Simulation summary

| Formula | Space group | Functional | Result |
|---|---|---|---|
| FeCo4Ni4 | I4/mmm | r2SCAN meta-GGA | bare plasma frequency ωpl 6.23 eV; square root of the mean-square Fermi velocity 4.07 ×10⁵ m/s; electrical resistivity times electron MFP 7.98 ×10⁻¹⁶ Ω m²; minimum plasma frequency 5.98 eV; ωp,max 6.35 eV; ρλ along the most favorable axis 7.74 ×10⁻¹⁶ Ω m² |
| HfPt2Al3 | Pmc2_1 | r2SCAN meta-GGA | bare plasma frequency ωpl 3.44 eV; square root of the mean-square Fermi velocity 4.50 ×10⁵ m/s; electrical resistivity times electron MFP 19.7 ×10⁻¹⁶ Ω m²; minimum plasma frequency 3.02 eV; ωp,max 4.07 eV; ρλ along the most favorable axis 14.2 ×10⁻¹⁶ Ω m² |
| Ti4V2Ga3 | C2/m | r2SCAN meta-GGA | bare plasma frequency ωpl 1.93 eV; square root of the mean-square Fermi velocity 1.72 ×10⁵ m/s; electrical resistivity times electron MFP 25.9 ×10⁻¹⁶ Ω m²; minimum plasma frequency 1.32 eV; ωp,max 2.68 eV; ρλ along the most favorable axis 15.4 ×10⁻¹⁶ Ω m² |
| In7Bi | Fm-3m | r2SCAN meta-GGA | bare plasma frequency ωpl 6.90 eV; square root of the mean-square Fermi velocity 10.1 ×10⁵ m/s; electrical resistivity times electron MFP 11.4 ×10⁻¹⁶ Ω m² |
| ZrTaGa | Ima2 | r2SCAN meta-GGA | bare plasma frequency ωpl 3.11 eV; square root of the mean-square Fermi velocity 4.05 ×10⁵ m/s; electrical resistivity times electron MFP 22.1 ×10⁻¹⁶ Ω m²; minimum plasma frequency 2.68 eV; ωp,max 3.78 eV; ρλ along the most favorable axis 15.0 ×10⁻¹⁶ Ω m² |
| Hf2TaFe3 | P4/mmm | r2SCAN meta-GGA | bare plasma frequency ωpl 3.28 eV; square root of the mean-square Fermi velocity 3.64 ×10⁵ m/s; electrical resistivity times electron MFP 17.8 ×10⁻¹⁶ Ω m²; minimum plasma frequency 3.20 eV; ωp,max 3.44 eV; ρλ along the most favorable axis 16.5 ×10⁻¹⁶ Ω m² |
| FeAs2O7 | C2 | r2SCAN+U | bare plasma frequency ωpl 1.71 eV; square root of the mean-square Fermi velocity 2.80 ×10⁵ m/s; electrical resistivity times electron MFP 49.1 ×10⁻¹⁶ Ω m²; minimum plasma frequency 1.17 eV; ωp,max 2.21 eV; ρλ along the most favorable axis 31.0 ×10⁻¹⁶ Ω m² |
| LiPtGa2 | Fm-3m | r2SCAN meta-GGA | bare plasma frequency ωpl 7.44 eV; square root of the mean-square Fermi velocity 11.9 ×10⁵ m/s; electrical resistivity times electron MFP 10.9 ×10⁻¹⁶ Ω m² |
| Sc2Pd9Au | P4/mmm | r2SCAN meta-GGA | bare plasma frequency ωpl 3.58 eV; square root of the mean-square Fermi velocity 2.86 ×10⁵ m/s; electrical resistivity times electron MFP 13.8 ×10⁻¹⁶ Ω m²; minimum plasma frequency 2.84 eV; ωp,max 3.90 eV; ρλ along the most favorable axis 12.3 ×10⁻¹⁶ Ω m² |
| L21 ScCu2Ga | - | r2SCAN meta-GGA | bare plasma frequency ωpl 5.12 eV; square root of the mean-square Fermi velocity 6.65 ×10⁵ m/s; electrical resistivity times electron MFP 13.0 ×10⁻¹⁶ Ω m² |
| BaSrAl2Si2 | P-3m1 | r2SCAN meta-GGA | bare plasma frequency ωpl 3.52 eV; square root of the mean-square Fermi velocity 5.43 ×10⁵ m/s; electrical resistivity times electron MFP 22.0 ×10⁻¹⁶ Ω m²; minimum plasma frequency 2.55 eV; ωp,max 3.92 eV; ρλ along the most favorable axis 17.9 ×10⁻¹⁶ Ω m² |
| YPtGe | Imm2 | r2SCAN meta-GGA | bare plasma frequency ωpl 3.20 eV; square root of the mean-square Fermi velocity 5.02 ×10⁵ m/s; electrical resistivity times electron MFP 26.6 ×10⁻¹⁶ Ω m²; minimum plasma frequency 2.16 eV; ωp,max 4.22 eV; ρλ along the most favorable axis 14.4 ×10⁻¹⁶ Ω m² |
| Y2Pd3AuSi4 | P-4m2 | r2SCAN meta-GGA | bare plasma frequency ωpl 5.22 eV; square root of the mean-square Fermi velocity 7.58 ×10⁵ m/s; electrical resistivity times electron MFP 13.8 ×10⁻¹⁶ Ω m²; minimum plasma frequency 4.24 eV; ωp,max 5.65 eV; ρλ along the most favorable axis 11.8 ×10⁻¹⁶ Ω m² |
| Ta2NbZn | P4/mmm | r2SCAN meta-GGA | bare plasma frequency ωpl 5.01 eV; square root of the mean-square Fermi velocity 4.52 ×10⁵ m/s; electrical resistivity times electron MFP 9.46 ×10⁻¹⁶ Ω m²; minimum plasma frequency 4.85 eV; ωp,max 5.10 eV; ρλ along the most favorable axis 8.96 ×10⁻¹⁶ Ω m² |
| Ni5Pt6Zn | Cmmm | r2SCAN meta-GGA | bare plasma frequency ωpl 5.54 eV; square root of the mean-square Fermi velocity 4.43 ×10⁵ m/s; electrical resistivity times electron MFP 9.32 ×10⁻¹⁶ Ω m²; minimum plasma frequency 5.13 eV; ωp,max 5.84 eV; ρλ along the most favorable axis 8.24 ×10⁻¹⁶ Ω m² |
| LiAu3 | Pm-3m | r2SCAN meta-GGA | bare plasma frequency ωpl 6.65 eV; square root of the mean-square Fermi velocity 9.46 ×10⁵ m/s; electrical resistivity times electron MFP 12.0 ×10⁻¹⁶ Ω m² |
| Ca3LaMg2 | Pmc2_1 | r2SCAN meta-GGA | bare plasma frequency ωpl 2.09 eV; square root of the mean-square Fermi velocity 2.28 ×10⁵ m/s; electrical resistivity times electron MFP 28.3 ×10⁻¹⁶ Ω m²; minimum plasma frequency 2.02 eV; ωp,max 2.12 eV; ρλ along the most favorable axis 26.6 ×10⁻¹⁶ Ω m² |
| Cr2MnGa | Imm2 | r2SCAN meta-GGA | bare plasma frequency ωpl 2.91 eV; square root of the mean-square Fermi velocity 3.08 ×10⁵ m/s; electrical resistivity times electron MFP 18.7 ×10⁻¹⁶ Ω m²; minimum plasma frequency 1.47 eV; ωp,max 4.31 eV; ρλ along the most favorable axis 8.96 ×10⁻¹⁶ Ω m² |
| Ba2Al3Si | Pmm2 | r2SCAN meta-GGA | bare plasma frequency ωpl 2.46 eV; square root of the mean-square Fermi velocity 3.63 ×10⁵ m/s; electrical resistivity times electron MFP 30.5 ×10⁻¹⁶ Ω m²; minimum plasma frequency 2.13 eV; ωp,max 2.64 eV; ρλ along the most favorable axis 26.4 ×10⁻¹⁶ Ω m² |
| TaMn2Pd8 | C2/m | r2SCAN meta-GGA | bare plasma frequency ωpl 2.19 eV; square root of the mean-square Fermi velocity 2.31 ×10⁵ m/s; electrical resistivity times electron MFP 27.5 ×10⁻¹⁶ Ω m²; minimum plasma frequency 1.96 eV; ωp,max 2.46 eV; ρλ along the most favorable axis 23.0 ×10⁻¹⁶ Ω m² |
| EuPtAl2Ge | I4mm | r2SCAN meta-GGA | bare plasma frequency ωpl 3.46 eV; square root of the mean-square Fermi velocity 4.28 ×10⁵ m/s; electrical resistivity times electron MFP 18.8 ×10⁻¹⁶ Ω m²; minimum plasma frequency 3.36 eV; ωp,max 3.52 eV; ρλ along the most favorable axis 18.1 ×10⁻¹⁶ Ω m² |
| Ba3Si4 | Immm | r2SCAN meta-GGA | bare plasma frequency ωpl 2.77 eV; square root of the mean-square Fermi velocity 3.86 ×10⁵ m/s; electrical resistivity times electron MFP 28.3 ×10⁻¹⁶ Ω m²; minimum plasma frequency 1.69 eV; ωp,max 3.95 eV; ρλ along the most favorable axis 15.4 ×10⁻¹⁶ Ω m² |
| Pd6Ag5Sb | Immm | r2SCAN meta-GGA | bare plasma frequency ωpl 4.95 eV; square root of the mean-square Fermi velocity 7.68 ×10⁵ m/s; electrical resistivity times electron MFP 16.1 ×10⁻¹⁶ Ω m²; minimum plasma frequency 4.55 eV; ωp,max 5.64 eV; ρλ along the most favorable axis 12.8 ×10⁻¹⁶ Ω m² |
| HfTiCr4 | F-43m | r2SCAN meta-GGA | bare plasma frequency ωpl 4.15 eV; square root of the mean-square Fermi velocity 4.37 ×10⁵ m/s; electrical resistivity times electron MFP 13.2 ×10⁻¹⁶ Ω m² |